Calculated properties

crystal  symmetry  system  theory  remark  result
YZrGe  I4/mmm, No. 139  -  AM05  -  electronic DOS in a window of about ±0.4 eV centered on the Fermi energy 1.035 states/eV per atom
Al2BP2As  P3m1, No. 156  -  DFT-LDA  doubtful: it includes the strain energy of another functional's geometry  heat of formation -0.28 eV/atom
Ta3Nb4Mn  P4/mmm, No. 123  (110) face, 9.1 Å thick  HISS  doubtful: the cells may be in different spin or electronic states, so their differences needn't come from the stated change  vacuum work function 4.82 eV
MgPb2I6  C2/m, No. 12  -  vdW-DF-C09  -  directional harmonic mean hole mass ⟨1/m_h*⟩⁻¹ 0.781 m₀
pyrochlore Lu2Ir2O7  -  neutral Lu on the Ir site (Lu_Ir), 44-atom cell, chemical potentials of the pure elements  r2SCAN+rVV10  -  ΔE_f -6.49 eV
ScPtAu  I4mm, No. 107  -  r2SCAN meta-GGA  -  electronic DOS in a window of about ±0.4 eV centered on the Fermi energy 0.433 states/eV per atom
HfZrTiPdNi3As4  P1, No. 1  Si-for-As substitution (Si_As) (5-fold site), 1 out of 12  HSE06 hybrid DFT  -  calculated HOMO-LUMO energy gap ΔE_HL 0.000 eV
UMoC2  Pnma, No. 62  -  HISS  -  electronic DOS in a window of about ±0.4 eV centered on the Fermi energy 0.438 states/eV per atom
Rb2PtH6  Fm-3m, No. 225  (110) face, 6.0 Å thick  HSE06 hybrid DFT  -  surface energy σ 0.18 J m-2
BaBi2O4  R-3m, No. 166  -  SevenNet-0+D3(BJ) (machine-learned potential)  -  isotropic shear modulus μ (Hill approximation) 5.70 GPa; aggregate Young's modulus Y (VRH) 16.43 GPa; stiffness matrix element C11 94.82 GPa; stiffness matrix element C12 79.90 GPa; stiffness matrix element C13 17.66 GPa; stiffness matrix element C33 52.63 GPa
In5AlP4As2  P-4m2  Sn substituting for In (next to 4 As), 1 in 20  r2SCAN meta-GGA  -  energy of substitution 1.32 eV
LaCrAs2  -  (11-20) film, about 8 Å thick (on the ordered crystal's own axes), with Y for the outermost La  HSEsol  -  electronic DOS in a window of about ±0.2 eV centered on the Fermi energy 0.153 states/eV per atom; spin polarization around the Fermi energy 20.21 %; maximum spin magnetic moment on a single atom 3.701 μ_B
SrMgPd2Ga  I-4m2, No. 119  (100) face, 4.2 Å thick  mBEEF  doubtful: it includes the strain energy of another functional's geometry  surface energy σ 0.84 J m-2
Ta2W3  P4/mmm  -  EAM (force field)  -  bulk elastic modulus 255 GPa
Sr3GeO  Pnma  -  r2SCAN meta-GGA  -  m_e* 0.19 m₀
RbFeO6I  P312, No. 149  -  HLE16  -  maximum spin magnetic moment on a single atom 3.489 μ_B
CaPdAl2Ge  Fmm2  -  PET-MAD-S 1.6 (machine-learned potential)  -  isotropic shear modulus μ (Hill approximation) 41.54 GPa; aggregate Young's modulus Y (VRH) 106.2 GPa; isotropic Poisson ratio (VRH) 0.278; v_L (polycrystal) 5.333 km s⁻¹; aggregate shear-wave velocity V_S 2.958 km s⁻¹; Debye temperature Θ_D from the average sound velocity 366.9 K
YB6  Pm-3m  P substituting for B, 1 in 48  PET-MAD-S 1.6 (machine-learned potential)  -  energy of substitution 3.28 eV
AlGa5Si6P6  Cm, No. 8  -  PET-OMat-S (machine-learned potential)  -  isotropic shear modulus μ (Hill approximation) 52.40 GPa; aggregate Young's modulus Y (VRH) 129.2 GPa; maximum phonon frequency at Γ (simulation cell) 487.2 1/cm; ΔH_mix relative to AlSiP (R3m) and GaSiP (R3m) -3.071 meV atom⁻¹; isotropic Poisson ratio (VRH) 0.233; Vickers hardness predicted by an empirical model 7.913 GPa
Zr2RuGa8  P4/mmm, No. 123  Sn-for-Ga substitution (Sn_Ga) (site 2 of 3), 1 out of 32  DFT (PBEsol)  -  energy of substitution 0.63 eV
SnSeTe  Pnma, No. 62  -  AM05  -  electronic DOS in a window of about ±0.4 eV centered on the Fermi energy 0.238 states/eV per atom
Fe2Pd8Ag  C2/m, No. 12  (100) face, 13.2 Å thick  r2SCAN meta-GGA  -  vacuum work function 4.47 eV
InNiSb  F-43m  (110) surface, 10.9 Å film  DFT-LDA  -  vacuum work function 4.52 eV
PtAuBi6  C2/m, No. 12  neutral Au vacancy defect (v_Au), 32-atom cell, chemical potentials of the pure elements  r2SCAN meta-GGA  -  ΔE_f 0.47 eV
Cu2HgSnTe4  I-42m  Be substituting for Cu, 1 in 8  r2SCAN-L  doubtful: it includes the strain energy of another functional's geometry  energy of substitution 0.15 eV
Y2Au2Pb  P42/mnm, No. 136  -  HSE06 hybrid DFT  -  calculated band gap E_g 0.00 eV
Ti3Nb13  Amm2, No. 38  Sn-for-Nb substitution (Sn_Nb) (site 3 of 7), 1 out of 26  HSE06 hybrid DFT  doubtful: the cells may differ in a second way, such as a distortion that only some of them made, so their differences needn't come from the stated change  electronic DOS in a window of about ±0.4 eV centered on the Fermi energy 1.019 states/eV per atom
CuAl2-type iron digermanide  -  As-for-Ge substitution (As_Ge), 1 out of 16  r2SCAN+rVV10  -  energy of substitution 0.03 eV
Ba2MgSeO6  Fm-3m  (110) surface, 5.6 Å film  HSE06 hybrid DFT  -  surface energy σ 1.11 J m-2
KHSe3  P-1, No. 2  (001) face, 12.6 Å thick  HSE06 hybrid DFT  -  calculated smallest direct gap 1.983 eV
Ru5Pt2  Immm, No. 71  (010) face, 5.7 Å thick  PET-MAD-S 1.6 (machine-learned potential)  -  surface energy σ 2.88 J m-2
Ba2Ag4InSn3  C222  Al substituting for Sn (5-fold site), 1 in 9  r2SCAN meta-GGA  -  unit-cell parameter a 6.819 Å; unit cell dimension b 6.815 Å; lattice constant c 11.43 Å; mean distance between the dopant and its 5 nearest neighbours 2.632 Å; relative change in volume per atom -0.984 %